| compound | symmetry | system | lab value | method | remark | electron work function [eV] |
|---|---|---|---|---|---|---|
| NiSi | Pnma | (001) surface, outer planes as cut: Si/Ni/Ni/Si at depths of 0.0/0.6/1.3/1.9 Å, axes: 5.2 × 3.4 × 5.6 Å | NiSi (Pnma): work function = 4.84 eV | rev-vdW-DF2 | not checked against measurements | 4.7 |
| epitaxial two-monolayer Cu film constrained to the in-plane lattice of its Ru(0001) substrate | - | - | - | RPBE | the added element's arrangement is assumed | 4.3 |